First-principles data

CdZn4S3Se2 (R3m)
functional: DSH
calculated minimum direct band gap: 2.810 eV

MgIn2S4 (P-42m), on the lattice of MgIn2Se4
functional: RS-DDH+SOC
calculated minimum direct band gap: 2.839 eV

MgTlO6I (P312), at 16 GPa
functional: DFT-LDA
atomic volume: 10.7 Å^3/atom

HfPt5Al (P4/mmm)
functional: GGA-PBEsol
incompressibility: 219 GPa

InGaS2Se (Cmc21), -2.25% uniaxial strain along [010], other dimensions held
functional: HSE06+D3(BJ)
softest optical mode frequency at q = 0 (negative if unstable): 44.95 1/cm

KHBr2 (I4/mcm)
functional: GGA-PBEsol
static dielectric constant κ: 7.9

Ba2SnS3 (C2/c)
functional: GGA-PBEsol
effective mass of electrons: 0.62 mₑ

ordered ZnS0.2Se0.8 (R3m)
functional: PET-OMat-S (machine-learned potential)
heat of formation: -0.73 eV atom⁻¹

Cd2Mg2STe3 (P3m1)
functional: LDA+U
atomic volume: 30.0 Å^3/atom

ZrGeO4 (I41/amd)
functional: r2SCAN+D3(BJ)
mean electronic dielectric constant ε∞: 4.157
directionally averaged long-wavelength refractive index: 2.039
refractive index difference ne − no: 0.089

CdZn3S3Te (Cm), -1.5% uniaxial strain along [100]
functional: r²SCAN
strain-induced change in total energy: 1.134 meV atom⁻¹
σ (uniaxial, tension positive): -1.042 GPa

LiIrSe2 (P-3m1)
functional: GGA-PBEsol
incompressibility: 67 GPa